Calculated properties

r2SCAN+rVV10 predicts that the reaction O-SiH3* + H2O → O-SiH2(OH)* + H2 (co-reactant's ligand exchange; following O-H* + SiH3(NiPr2) → O-SiH3* + HNiPr2; the grafted Si is bonded to one O of the surface) on OH-terminated amorphous SiO2 (4.1 OH/nm²) (1.45 nm² surface cell) (remark: one patch of a glass that a learned potential made) has a Bader charge on the reacting Si atom in the transition state of 3.02 e.